Task: estimate the RPBE//rev-vdW-DF2 result for the reaction Cu(hfac)(vtms)* → Cu(vtms)* + hfac* on Al-terminated θ-CuAl2(001) precovered with 21.9 Cu per nm² (1.83 nm² cell, hfac: hexafluoroacetylacetonate, vtms: vinyltrimethylsilane, SiC5H12) (remark: the saddle has no imaginary mode on a rigid slab; the surface itself rearranges; counts from the reactant's rearranged layer; the layer is metastable; it binds differently on the clean surface; the top lies below the separated reactants or products).
Answer: energy of the transition state less that on the clean surface, both relative to the gas 1.34 eV

Task: estimate the optB88-vdW//rev-vdW-DF2 result for the reaction H2O* + F* → HF* + OH* on Ir(111) precovered with 13.6 F per nm² (1.03 nm² cell) (remark: the same calculation in rev-vdW-DF2 missed its lab check on clean surfaces' barriers; the clean surface's value is doubtful; the barrier may be too low, as DFT didn't follow the whole path).
Answer: energy of the transition state less that on the clean surface, both relative to the gas -1.07 eV

Task: estimate the optB88-vdW//rev-vdW-DF2 result for CH3OH* → CH3O* + H* on EtCp-precovered Ru(0001) (1.3 EtCp/nm²) (A = 1.59 nm²) (remark: the same calculation in rev-vdW-DF2 missed its lab check on clean surfaces' barriers; the clean surface's cell may differ in width).
Answer: energy of the transition state less that on the clean surface, both relative to the gas -0.11 eV

Q: What does rev-vdW-DF2 give for the reaction MoH2Cp2* → MoH2(cyclo[CCHCHCHCH])(Cp)* + H* on Mo(110) precovered with 1.1 (Cp) per nm² (A = 1.75 nm²) (remark: this method missed its lab check on clean surfaces' barriers; the clean surface's value is doubtful)?
A: The energy of the transition state less that on the clean surface, both relative to the gas is 0.31 eV.

Task: estimate the RPBE//rev-vdW-DF2 result for the reaction Rh(acac)(cod)* → Rh(cyclo[CH2CH2CHCHCH2CHCHCH])(acac)* + H* on Rh(111) precovered with 5.1 H per nm² (1.57 nm² cell, acac: acetylacetonate, cod: 1,5-cyclooctadiene) (remark: it binds differently on the clean surface).
Answer: energy of the transition state less that on the clean surface, both relative to the gas 0.28 eV

Q: What does optB88-vdW//rev-vdW-DF2 give for the reaction Mo(PF3)6* → Mo(PF3)5* + PF3* on Si-terminated tetragonal MoSi2(112) precovered with 15.7 Si per nm² (1.65 nm² cell) (remark: the same calculation in rev-vdW-DF2 missed its lab check on clean surfaces' barriers; the surface itself rearranges; the layer rearranges into a lower form than its reference; the search may have missed a lower arrangement of the layer; the layer is metastable; the clean surface's cell may differ in width)?
A: The energy of the transition state less that on the clean surface, both relative to the gas is -1.14 eV.

Q: What does rev-vdW-DF2 give for SiH3Cl(a) → SiH3(a) + Cl(a) on Si-terminated C54-TiSi2(111) with 8.8 atoms/nm² of predeposited Si (A = 1.36 nm²) (remark: this method missed its lab check on clean surfaces' barriers; the clean surface's value is doubtful)?
A: The energy of the transition state less that on the clean surface, both relative to the gas is 0.34 eV.

Task: estimate the RPBE//rev-vdW-DF2 result for the reaction SiH2I2* → SiH2I* + I* on Si-terminated PtSi(011) (axes b < a < c) precovered with 6.3 Cl per nm² (A = 1.58 nm²) (remark: the barrier may be too high, as the path starts above the reactants' lowest state; the layer rearranges into a higher form than its reference, and a lower one may exist; it binds differently on the clean surface).
Answer: energy of the transition state less that on the clean surface, both relative to the gas 2.62 eV

Q: What does optB88-vdW//rev-vdW-DF2 give for RuCl(CO)* → RuCl* + CO* on C-precovered, Al-terminated RuAl(100) (5.6 C/nm²) (A = 1.07 nm²) (remark: the same calculation in rev-vdW-DF2 missed its lab check on clean surfaces' barriers; the barrier may be too high, as the path starts above the reactants' lowest state; the surface itself rearranges; the layer rearranges into a higher form than its reference, and a lower one may exist; the barrier may be too low, as DFT didn't follow the whole path)?
A: The energy of the transition state less that on the clean surface, both relative to the gas is -0.11 eV.

Q: What does r2SCAN+rVV10//rev-vdW-DF2 give for the reaction AlH3(N(CH3)3)* → AlH3* + N(CH3)3* on Al/Ni-terminated NiAl(110) precovered with 4.3 CO per nm² (0.94 nm² cell) (remark: the same calculation in rev-vdW-DF2 missed its lab check on clean surfaces' barriers; the clean surface's value is doubtful)?
A: The energy of the transition state less that on the clean surface, both relative to the gas is -0.03 eV.